Au on Si's site next to B on Si's site in diamond cubic Si in Fd-3m (charge 0, spin 1, about C1 symmetry) was studied in DFT-HSE06 (remark: the ground state is unsure), where its sum of Au atomic spin populations equals 0.31 electrons, its sum of B atomic spin populations equals 0.34 electrons and its sum of Si atomic spin populations equals 1.35 electrons.